| crystal | space group | case | method | remark | result |
|---|---|---|---|---|---|
| Pb4SSeTe2 | #25 | ε_biax = +0.8% in the (010) plane | GFN1-xTB (tight binding) | - | strain energy per atom 2.481 meV atom⁻¹; mean biaxial stress (tension positive) 1.761 GPa |
| Ga2NAs | #156 | +4.5% shear, axes [11-20] and [1-100] | GGA-PBE | doubtful | strain energy per atom 3.507 meV atom⁻¹ |
| Cd5HgS6 | #156 | +2.25% shear, axes [0001] and [11-20] | Stillinger-Weber (force field) | - | strain energy per atom 1.384 meV atom⁻¹; shear stress component 0.799 GPa |
| Ti3Nb2N5 | #71 | ε_biax = +1% in the (001) plane | PET-MAD-S 1.6 (machine-learned potential) | - | strain energy per atom 2.777 meV atom⁻¹; mean biaxial stress (tension positive) 4.401 GPa |
| Ag5Ge2 | R-3m | +1% biaxial strain in the (10-10) plane, other dimensions held | PET-OMat-S (machine-learned potential) | - | strain energy per atom 1.791 meV atom⁻¹; mean biaxial stress (tension positive) 1.436 GPa |
| HfZr3O8 | P-4m2 | -0.8% biaxial strain in the (001) plane | GGA-PBEsol | - | strain energy per atom 2.741 meV atom⁻¹; mean biaxial stress (tension positive) -4.763 GPa |
| La2Cl3I3 | Amm2 | +1.5% uniaxial strain along [100] | MACE-MPA-0+D3(BJ) (machine-learned potential) | - | strain energy per atom 0.954 meV atom⁻¹; uniaxial stress (tension positive) 0.609 GPa |
| Fe3Co2Ni | #65 | ε_biax = -0.75% in the (010) plane | MACE-MPA-0 (machine-learned potential) | - | strain energy per atom 1.612 meV atom⁻¹; mean biaxial stress (tension positive) -2.984 GPa |